First-principles data

We ran r²SCAN ΔSCF on r²SCAN+rVV10 geometries on a surface Ir atom (bonded to H and 9 Ir; 1.2 Å below the adsorbate-free surface's top heavy atom) beside reacted HCHO (split into CHO (on Ir and O) and H (on Ir)) on Ir(111)-(2×2) with 0.25 ML of O in fcc sites (coverage 0.98 per nm²) (remark: other products may be lower) and found that its core-level Ir 4f7/2 binding energy (from the Fermi level, calibrated to one measured line) is 60.69 eV, its core-level Ir 4f7/2 binding-energy shift (relative to the substrate's own line) is -0.12 eV, its initial-state part of the Ir 4f7/2 shift (relative to the substrate's own line) is -0.30 eV and its final-state (screening) part of the Ir 4f7/2 shift (relative to the substrate's own line) is 0.18 eV.